Q: What does EAM (force field) give for NiAu6 (R-3m) (remark: without LO-TO splitting)?
A: The ω_max(Γ) is 139 1/cm.

Task: estimate the MACE-MPA-0 (machine-learned potential) result for PdPt2NiGe2 (P3m1) (+1.5% uniaxial strain along [1-100]).
Answer: E_strained − E_unstrained 1.018 meV/atom and longitudinal stress in uniaxial tension (+) or compression (−) 1.404 GPa

Task: estimate the DFT-PBEsol result for CdCu7O8 (P3m1) (-1.5% biaxial strain in the (0001) plane, other dimensions held).
Answer: near-Fermi-level density of states (DOS, window half-width ≈ 0.4 eV) 0.989 states/eV per atom, E_strained − E_unstrained 4.899 meV/atom and mean in-plane normal stress in the tension-positive convention -4.362 GPa

Q: What does PET-OMAD-S+D3(BJ) (machine-learned potential) give for ScInSe3 (R3m)?
A: The c44 is 15.38 GPa and the Poisson's ratio (Voigt–Reuss–Hill average) is 0.321.

Task: estimate the DFT-PBEsol result for MoCu3 (Pmmm).
Answer: ΔEf 0.23 eV/atom

Task: estimate the MS-B86bl result for Hf5Hg4Al (P4/mmm).
Answer: ΔEf -0.23 eV/atom

Q: What does r2SCAN+D3(BJ) give for Y2S2Se (R-3m) (remark: without LO-TO splitting)?
A: The ω_max(Γ) is 292 1/cm.

Task: estimate the r2SCAN+rVV10 result for HfZr2S3Se3 (Cm) (+1.6% biaxial strain in the (001) plane).
Answer: computed bandgap 1.03 eV

Q: What does DFT-HSE06 give for NbMoC2 (P-6m2)?
A: The mean atomic volume is 10.7 A^3/atom.

Q: What does HISS give for Mg3Hg2STe4 (R3m)?
A: The mean atomic volume is 31.7 A^3/atom.

Task: estimate the DFT-PBEsol result for V3Se4 (P-1) (+0.75% uniaxial strain along [100]).
Answer: distance from selenium to the furthest atom in its first coordination sphere 2.690 angstrom and mean transverse normal strain -0.155 %

Task: estimate the M05-2X result for AuVF6 (R-3) (+3% uniaxial strain along [0001]).
Answer: computed bandgap 5.11 eV

Task: estimate the PET-MAD-S 1.6 (machine-learned potential) result for Ge7S6Se (R-3).
Answer: K0 25 GPa

Q: What does MACE-MPA-0 (machine-learned potential) give for TaV2C (Cmcm)?
A: The mean atomic volume is 12.0 A^3/atom.

Task: estimate the DFT-HSE06 result for Cu2BiScSe4 (Pmm2).
Answer: total-energy difference E − E(ordered I-42m) 1.204 meV/atom

Task: estimate the mBEEF result for RuFe2ZnC (P4/mmm).
Answer: mean atomic volume 11.5 A^3/atom

Task: estimate the DFT-r2SCAN result for Mg3Zn5S6Te2 (P3m1).
Answer: computed min. direct gap 0.941 eV

Q: What does PET-OMAD-S (machine-learned potential) give for Mg3In2Ge3 (Immm)?
A: The minimum optical phonon frequency ω_min at the Γ point (imaginary modes negative) is 13.66 1/cm.

Q: What does TASK give for MgIn2GeN4 (I-42m)?
A: The me* is 0.17 m_e.

Q: What does SOGGA give for Ti3MoCu3 (R3m)?
A: The near-Fermi-level density of states (DOS, window half-width ≈ 0.2 eV) is 0.953 states/eV per atom.

Q: What does TM give for Mn4Fe3Pd (Fmmm)?
A: The magnetic moment is 1.59 μB per atom.

Q: What does DFT-HSE06 give for La5CoSn (P4/mmm) (remark: doubtful: it includes the strain energy of another functional's geometry)?
A: The ΔEf is -0.21 eV/atom.

Task: estimate the HISS result for HfMnIrGe (F-43m).
Answer: c44 138.7 GPa, Poisson's ratio (Voigt–Reuss–Hill average) 0.266, longitudinal sound speed in the polycrystalline material 5.287 km/s, transverse elastic wave velocity in the polycrystal 2.987 km/s and Debye characteristic temperature from elastic data 405.4 K

Q: What does DFT-HSE06 give for In3B2As2Sb3 (Cm)?
A: The computed bandgap is 0.00 eV.